DFT results

[PBE] AlMoN2 (R-3m): density of states within about 0.2 eV of the Fermi level = 0.289 states/eV per atom, mean Fermi velocity = 6.167 10⁵ m/s
[r²SCAN+SOC] In4GaBi5 (R3m) (remark: doubtful): density of states within about 0.2 eV of the Fermi level = 0.122 states/eV per atom
[WC] ordered Ta₀.₅Nb₀.₅VSi₂ (#47), at 8 gigapascals: density of states within about 0.2 eV of the Fermi level = 0.616 states/eV per atom
[vdW-DF-C09] SnRuSr₂O₆ (#87), ε = +2.4% along [100], all other strain components zero (remark: not the ground state): density of states within about 0.2 eV of the Fermi level = 0.403 states/eV per atom, spin polarisation near the Fermi level = -98.39 %, largest spin moment on one atom = 1.357 μB
[vdW-DF-C09] Mo₃HfN₄ (#65): density of states within about 0.2 eV of the Fermi level = 0.674 states/eV per atom
[RPBE] TiZr₂N₃ (#164), (0001) biaxial strain, ε = -1.5%: density of states within about 0.2 eV of the Fermi level = 0.336 states/eV per atom
[AM05] ThCr2Si2-type Co₂BaAs₂ (#139): density of states within about 0.2 eV of the Fermi level = 0.792 states/eV per atom, spin polarisation near the Fermi level = 26.76 %, largest spin moment on one atom = 0.484 μB
[r2SCAN] Pt₄GeV (#187), +2.4% (0001) biaxial strain, out-of-plane dimension fixed (remark: doubtful: the average over energy may be far from the value at the Fermi level itself, and can even change the other way): density of states within about 0.2 eV of the Fermi level = 0.840 states/eV per atom